DFT results

HSEsol run on AlSn11Zr20 (Amm2) finished: average DOS within approximately ±0.4 eV of the Fermi level = 0.442 states/eV per atom
r²SCAN run on Mo5Ta4(110) surface (I4/mmm), 13.6 Å film finished: WF = 4.67 eV